## Li2ZnSnS4 (space group Pc), holes
HSE06 with spin–orbit coupling results
Seebeck coefficient at room temperature and a carrier concentration of 1e+18 cm⁻³: 549 μV/K
Seebeck coefficient at room temperature and a carrier concentration of 1e+19 cm⁻³: 355 μV/K
Seebeck coefficient at room temperature and a carrier concentration of 1e+20 cm⁻³: 186 μV/K
Seebeck coefficient at room temperature and a carrier concentration of 1e+21 cm⁻³: 77 μV/K

## ErCu3O2(SeO3)2Cl francisite
r2SCAN meta-GGA results
mean Er on-site force constant: 172 N/m
mean Cu on-site force constant: 216 N/m
mean Se on-site force constant: 529 N/m
mean Cl on-site force constant: 22 N/m
mean O on-site force constant: 237 N/m